DFT results

Within r2SCAN, Fe₃GaAl (R3̄m, rhombohedral) is found to have a net spin moment of 1.29 μ_B/atom. Within HSE06, InSiAsO₆ (P312, trigonal) is found to have a net spin moment of 0.00 μ_B/atom. ZrRuRhAl (P6₃mc, hexagonal) was studied in r2SCAN, where its net spin moment equals 0.00 μ_B/atom. Pr4BiPdTe3 (R3m) was studied in r2SCAN+rVV10 (remark: 4f moments left out), where its net spin moment equals 0.00 μ_B/atom.